Simulation summary

formula, case, functional, remark, shortest bond length Br-Ru (to the surface) [Å], longest bond length Br-Ru (to the surface) [Å], height above the adsorbate-free surface's top heavy atom [Å]
clean (110)-oriented RuAl surface, "Br atom (bonded to 2 Ru of the surface) of reacted SiBr4 (split into BrSi (on Ru), 2 × Br (on Al and Ru) and Br (on Ru)), adsorbate coverage of 1.00 per nm²", r2SCAN+rVV10, other products may be lower, 2.51, 2.57, 2.2